DFT results

Formula, Space group, Theory, net magnetic moment μ [Bohr magnetons per atom]
Cl1 Mn1 Na2 Sb1, P4/nmm, r²SCAN+rVV10, 0.00
ordered Hf0.2Ti0.8N, R-3m, r2SCAN, 0.00
AgSnBSe4, I-4, r²SCAN+rVV10, 0.00
Be1 Li1 P1, R-3m, r²SCAN+rVV10, 0.00